DFT results

Formula; Space group; Method; Formation energy from the elements [eV/atom]
Ca2LaPd; No. 62; r²SCAN; -0.4
Cl2Li3N3; No. 12; r²SCAN; -1.1